According to rev-vdW-DF2, VOF2 in Imm2, #44 (spins up-down-up-down) has a total magnetic moment per atom of 0.00 μ_B/atom. According to DFT (r2SCAN), Tl2GeI4 in I4/mmm, #139 has a directional harmonic mean hole mass ⟨1/mh*⟩⁻¹ of 0.097 m0. At the DFT-PBEsol level, Al5GaSb5As in P1 shows a directional harmonic mean hole mass ⟨1/mh*⟩⁻¹ of 0.170 m0, a GH of 30.76 GPa, a VRH-averaged elastic modulus E of 78.01 GPa, a Poisson's ratio νH in the Hill approximation of 0.268 and a theoretical Vickers hardness (Hv, empirical model) of 4.645 GPa. According to hybrid DFT (HSE06), MnNi2Al in Cmmm, #65 (on the lattice of MnPt2Al) has an electronic density of states near the Fermi level (within about 0.2 eV) of 0.307 states/eV per atom, a spin polarisation of the electronic states near the Fermi level of -21.31 % and a largest on-site spin moment of 4.291 μB. At the PBEsol+SOC level, Y3FeIn5 in P-62m, #189 (remark: not the ground state) shows an electronic density of states near the Fermi level (within about 0.2 eV) of 0.830 states/eV per atom, a largest on-site spin moment of 1.763 μB and a magnitude of the largest atomic orbital magnetic moment of 0.175 μB. According to DFT (LDA), PdNi4In in P-6m2, #187 (remark: doubtful: it includes the strain energy of another functional's geometry) has an E_f of 0.11 eV/atom. At the DFT (r2SCAN) level, IrPd2 in I4/mmm, #139 shows an electronic density of states near the Fermi level (within about 0.2 eV) of 1.724 states/eV per atom and a ⟨vF⟩ of 3.273 10⁵ m/s. According to DFT (r2SCAN), Hf6C3N in C2, #5 has an E_f of -1.09 eV/atom. According to hybrid DFT (HSE06), Ga4BPAs4 in Imm2, #44 (+1% biaxial strain in the (100) plane) has a calculated bandgap of 1.03 eV. At the HSE12 level, orthorhombic Cu2ZnSiSe4 (at 2 GPa) shows a calculated bandgap of 2.18 eV. Measurements on Cu2ZnSiSe4 (wurtz-stannite, Pmn21) at ambient pressure find a band gap of 2.2 eV (300 K, indirect). At the DFT (r2SCAN) level, Co2Al2Sn in P-3m1 (on the lattice of Co2Al2Ge) shows an electronic density of states near the Fermi level (within about 0.2 eV) of 0.536 states/eV per atom. At the DFT-PBEsol level, Ni4Cu3 in I4/mmm, #139 (+1.5% biaxial strain in the (001) plane) shows a total magnetic moment per atom of 0.24 μ_B/atom. According to hybrid DFT (HSE06), Ti2Fe2Rh2GaAl in P-4m2, #115 (+4.5% shear strain between [100] and [001]) has a calculated minimum vertical band gap of 0.900 eV, a strain energy of 12.68 meV atom⁻¹ and a shearing stress (τ) of 7.116 GPa. At the hybrid DFT (HSE06) level, Sc2RuCu in Fm-3m, #225 (remark: doubtful: it includes the strain energy of another functional's geometry) shows an E_f of -0.54 eV/atom. At the DD-PBE0 level, K2Mg2SbBi in I-4m2, #119 shows a calculated bandgap of 1.33 eV. At the PBEsol0 level, C7H3F2N in P21/m, #11 (at 1.5 GPa) shows a calculated bandgap of 5.06 eV.